PBEsol on HSE06 geometries gives a defect pair of a Si substitutional on La and a vacancy on the La sublattice in hexagonal La₂O₃ (P3̄m1, #164) (charge -1, spin 1/2, about C1 symmetry, nucleus: La with 7 O at 2.35 to 2.99 Å, 4.15 Å from the atom with the most spin) (remark: this charge is never the stable one) a net unpaired spin inside the atomic Voronoi polyhedron of 0.002 electrons. hybrid DFT (HSE06) predicts that Pd on Sn's site in rutile SnO2 (P42/mnm) (charge -1, spin 1/2, about C2h symmetry, nucleus: Sn with 6 O at 1.99 to 2.08 Å, 3.72 Å from the atom with the most spin, mean of 2 alike) has a net unpaired spin inside the atomic Voronoi polyhedron of 0.003 electrons, a spin-up minus spin-down s occupation in the atom's PAW sphere of 0.001 electrons, a PAW-sphere p spin population of the atom of 0.001 electrons, a d contribution to the site's PAW-sphere spin magnetisation of 0.002 electrons and a f component of the site's PAW-sphere spin magnetisation of 0.001 electrons. DD-PBE0 on HSE06 geometries predicts that vanadium in an interstitial position in zinc-blende Si₀.₅Ge₀.₅ (F4̄3m, #216) (an ordered alloy, charge +1, spin 2, about Td symmetry, nucleus: Si with 4 Ge at 2.40 Å, 4.62 Å from the atom with the most spin, mean of 12 alike) (remark: the ground state is unsure; a mean over unlike nuclei or directions) has a net unpaired spin inside the atomic Voronoi polyhedron of 0.006 electrons. r²SCAN on HSE06 geometries gives a defect pair of a C substitutional on O and a Lu substitutional on Hf in baddeleyite-type HfO₂ (charge 0, spin 1/2, on the O site with 3 Hf at a mean 2.08 Å, about C1 symmetry, nucleus: Hf with 7 O at 2.05 to 2.22 Å, 3.07 Å from the atom with the most spin) a net unpaired spin inside the atomic Voronoi polyhedron of 0.008 electrons. PBEsol on HSE06 geometries gives Ge on Si's site next to Se on Si's site in diamond cubic Si (Fd-3m) (charge +1, spin 1/2, about C3v symmetry, nucleus: Si with 4 Si at 2.35 to 2.36 Å, 3.67 Å from the atom with the most spin, mean of 3 alike) (remark: probably depends on the cell's size) a net unpaired spin inside the atomic Voronoi polyhedron of 0.010 electrons. PBEsol on HSE06 geometries gives a defect pair of a S substitutional on O and a Sn substitutional on Si in quartz (SiO₂) (P3₂21, #154) (charge +3, spin 1/2, about C1 symmetry, nucleus: S with 2 O at 1.55 Å, part of the defect and with the most spin) a net unpaired spin inside the atomic Voronoi polyhedron of 0.594 electrons. r²SCAN on HSE06 geometries predicts that a defect pair of a B substitutional on C and a Sc substitutional on Si in 4H-SiC (4H polytype, charge -1, spin 1/2, on the hexagonal site of C and the quasi-cubic site of Si, about Cs symmetry, nucleus: Si with 3 C at 1.88 to 1.89 Å and 1 B at 1.91 Å, 1.91 Å from the atom with the most spin) has a net unpaired spin inside the atomic Voronoi polyhedron of 0.017 electrons. r²SCAN on HSE06 geometries predicts that In on Ge's site next to N on Ge's site in diamond-cubic Ge (Fd-3m) (at the measured lattice, charge -1, spin 1/2, about C3v symmetry, nucleus: Ge with 4 Ge at 2.45 to 2.47 Å, 6.36 Å from the atom with the most spin, mean of 6 alike) (remark: the cell is far too small for this state; sensitive to the k-mesh) has a net unpaired spin inside the atomic Voronoi polyhedron of 0.013 electrons. r²SCAN on HSE06 geometries predicts that a defect pair of a Hf substitutional on Al and a Si substitutional on Al in α-Al₂O₃ (R3̄c, #167) (charge +1, spin 1/2, about C3 symmetry, nucleus: Si with 3 O at 1.68 Å, part of the defect and with the most spin) (remark: this charge is never the stable one) has a net unpaired spin inside the atomic Voronoi polyhedron of 0.423 electrons. PBEsol on HSE06 geometries gives a defect pair of a Mg substitutional on Si and a P substitutional on Si in beta-Si₃N₄ (charge +1, spin 1, about C1 symmetry, nucleus: Si with 4 N at 1.71 to 1.74 Å, 1.74 Å from the atom with the most spin) a net unpaired spin inside the atomic Voronoi polyhedron of 0.006 electrons. hybrid DFT (HSE06) gives F on O's site next to N on O's site in HfZrO4 (Pc) (polar orthorhombic phase, Hf and Zr in alternate (001) planes, charge +1, spin 1/2, on the O site with 1 Hf and 2 Zr at a mean 2.11 Å and the O site with 2 Hf and 1 Zr at a mean 2.11 Å, about C1 symmetry, nucleus: Hf with 5 O at 2.04 to 2.20 Å, 1 N at 2.17 Å and 1 F at 2.31 Å, 2.17 Å from the atom with the most spin) (remark: this charge is never the stable one) a net unpaired spin inside the atomic Voronoi polyhedron of -0.007 electrons, a spin-up minus spin-down s occupation in the atom's PAW sphere of -0.001 electrons and a d contribution to the site's PAW-sphere spin magnetisation of -0.010 electrons. r²SCAN on HSE06 geometries gives a defect pair of an Ag substitutional on Zn and a Mg substitutional on Zn in ZnO (charge 0, spin 1/2, about C1 symmetry, nucleus: Ag with 4 O at 2.08 to 2.29 Å, part of the defect and with the most spin) a net unpaired spin inside the atomic Voronoi polyhedron of 0.368 electrons. PBEsol on HSE06 geometries gives a Tc substitutional on Ti in tetragonal SrTiO₃ (I4/mcm, #140) (charge -1, spin 1, about C2h symmetry, nucleus: Tc with 6 O at 1.98 to 2.02 Å, part of the defect and with the most spin) (remark: some of the distortion may be the host's own) a net unpaired spin inside the atomic Voronoi polyhedron of 1.368 electrons. PBEsol on HSE06 geometries predicts that Fe in an interstitial position in GaAs (charge +2, spin 2, about C3v symmetry, nucleus: Ga with 4 As at 2.43 to 2.52 Å and 1 Fe at 3.00 Å, 3.0 Å from the atom with the most spin, mean of 3 alike) has a net unpaired spin inside the atomic Voronoi polyhedron of 0.002 electrons. hybrid DFT (HSE06) predicts that a defect pair of a F substitutional on N and a P substitutional on N in GaN (charge +1, spin 1/2, about C1 symmetry, nucleus: Ga with 4 N at 1.93 to 1.95 Å, 5.17 Å from the atom with the most spin) (remark: this charge is never the stable one) has a net unpaired spin inside the atomic Voronoi polyhedron of 0.007 electrons, a spin-up minus spin-down s occupation in the atom's PAW sphere of 0.002 electrons, a PAW-sphere p spin population of the atom of 0.004 electrons and a d contribution to the site's PAW-sphere spin magnetisation of 0.002 electrons. r²SCAN on HSE06 geometries predicts that Mo at a substitutional site in cubic diamond (C) (charge -1, spin 1/2, about D2d symmetry, nucleus: C with 3 C at 1.50 Å and 1 Mo at 1.86 Å, 1.86 Å from the atom with the most spin, mean of 4 alike) has a net unpaired spin inside the atomic Voronoi polyhedron of 0.021 electrons. PBEsol on HSE06 geometries gives B on Si's site next to a vacancy of O in HfSiO4 (I41/amd) (charge 0, spin 1/2, about Cs symmetry, nucleus: Hf with 7 O at 2.10 to 2.29 Å, 3.61 Å from the atom with the most spin) a net unpaired spin inside the atomic Voronoi polyhedron of 0.259 electrons. hybrid DFT (HSE06) gives an Au substitutional on Ga in monoclinic Ga₂O₃ (charge +1, spin 1/2, on the Ga site with 6 O at a mean 2.00 Å, about C1 symmetry, nucleus: Au with 6 O at 1.99 to 2.25 Å, part of the defect and with the most spin) a net unpaired spin inside the atomic Voronoi polyhedron of 0.392 electrons, a spin-up minus spin-down s occupation in the atom's PAW sphere of -0.003 electrons, a PAW-sphere p spin population of the atom of -0.011 electrons and a d contribution to the site's PAW-sphere spin magnetisation of 0.395 electrons. hybrid DFT (HSE06) gives Ir on Zr's site in monoclinic ZrO2 (P21/c) (charge -2, spin 1/2, about C1 symmetry, nucleus: Zr with 7 O at 2.06 to 2.29 Å and 1 Ir at 2.83 Å, 2.83 Å from the atom with the most spin) (remark: this charge is never the stable one) a net unpaired spin inside the atomic Voronoi polyhedron of -0.007 electrons, a spin-up minus spin-down s occupation in the atom's PAW sphere of -0.001 electrons and a d contribution to the site's PAW-sphere spin magnetisation of -0.004 electrons. DD-PBE0 on HSE06 geometries predicts that a vacancy on the O sublattice in zircon (ZrSiO₄) (charge +1, spin 1/2, about Cs symmetry, nucleus: Si with 3 O at 1.61 Å, with the most spin) (remark: this charge is never the stable one) has a net unpaired spin inside the atomic Voronoi polyhedron of 0.525 electrons. DD-PBE0 on HSE06 geometries gives a defect pair of an Al substitutional on Ge and a N substitutional on O in α-quartz GeO₂ (P3₁21, #152) (charge +1, spin 1/2, about C1 symmetry, nucleus: Ge with 4 O at 1.71 to 1.77 Å, 4.21 Å from the atom with the most spin) a net unpaired spin inside the atomic Voronoi polyhedron of 0.003 electrons. r²SCAN on HSE06 geometries predicts that C on P's site next to P on In's site in zinc-blende InP (F-43m) (charge 0, spin 1/2, about Cs symmetry, nucleus: In with 4 P at 2.56 to 2.57 Å, 6.57 Å from the atom with the most spin) has a net unpaired spin inside the atomic Voronoi polyhedron of 0.009 electrons. DD-PBE0 on HSE06 geometries gives a Mn substitutional on Si in sinoite (Si₂N₂O) (charge 0, spin 3/2, about C1 symmetry, nucleus: Si with 1 O at 1.62 Å and 3 N at 1.72 to 1.73 Å, 2.97 Å from the atom with the most spin) a net unpaired spin inside the atomic Voronoi polyhedron of 0.006 electrons. hybrid DFT (HSE06) predicts that a Re substitutional on Ti in rutile TiO₂ (charge 0, spin 3/2, about D2h symmetry, nucleus: Ti with 6 O at 1.92 to 2.00 Å, 2.99 Å from the atom with the most spin, mean of 2 alike) has a net unpaired spin inside the atomic Voronoi polyhedron of 0.022 electrons, a spin-up minus spin-down s occupation in the atom's PAW sphere of 0.002 electrons, a PAW-sphere p spin population of the atom of 0.001 electrons and a d contribution to the site's PAW-sphere spin magnetisation of 0.020 electrons.